Calculated properties

r²SCAN with HSE06 band edges run on Al7 B1 N8 (Cm, monoclinic), O substituting for N (ON), Wyck. 2a, frac. coords. 0.42 0 0.67, most defect-favoring growth limit (remark: further charges may be stable) finished: formation energy with Fermi level at valence band top (charge +1) = -3.25 eV
r²SCAN+rVV10 with HSE06 band edges run on ordered Mg0.5Zn0.5Se (Pna21, orthorhombic), vacancy on the Zn sublattice (VZn) (remark: further charges may be stable) finished: transition level above valence band (-1/-2) = 1.54 eV, transition level below conduction band (-1/-2) = 1.58 eV